Computed values

According to AM05, AlAs₄Ga₂In [Amm2] has an energy of mixing from In3AlAs4 and Ga3AlAs4 in the Amm2 structure of 15.21 meV/atom.